Calculated properties

Formula & Symmetry & Theory & Result \\
\hline
monoclinic tricobalt tetraselenide & - & r2SCAN & α$_s$ (opaque sample) 50 %; VLT (10 nm film) 27 %; spectral width of the hyperbolic regime 0.00 eV; mean ε2 over 800–2500 nm (interband only, no Drude term) 26 \\
trigonal PaLiRbCl$_6$ & P-31c & r2SCAN+rVV10 shifted to the HSE06 gap & lowest photon energy with direct absorption coefficient α$_{dir}$ ≥ 1 μm⁻¹ 4.87 eV; computed absorption edge offset above E$_g$ 1.41 eV; lowest photon energy with direct absorption coefficient α$_{dir}$ ≥ 10 μm⁻¹ 5.02 eV; direct optical absorption coefficient α at λ = 589 nm 0.00 per μm; maximum theoretical PV efficiency for a 0.5-micrometer-thick absorber (direct absorption only) 0.2 % \\
orthorhombic Ni$_3$Sm$_2$Si$_5$ & Ibam & r2SCAN & g(E$_F$) 0.24 per eV per atom \\
monoclinic C$_{16}$H$_{18}$N$_4$S$_2$ & P2$_1$/c & r2SCAN+rVV10 & shortest H–N distance 1.03 Å; shortest C–H distance 1.08 Å; shortest C–N distance 1.32 Å; shortest C–S distance 1.67 Å \\